Calculated properties

Within PET-OMAD-S (machine-learned potential), γ-MoC [P-6m2] (+2% biaxial strain in the (0001) plane, other dimensions held) is found to have a strain-induced change in total energy of 17.63 meV per atom and a mean in-plane stress σ∥ (positive = tensile) of 13.36 GPa.

Within HSE06, In2Ga2Al3As7 [No. 160] is found to have a calculated direct band gap of 0.989 eV.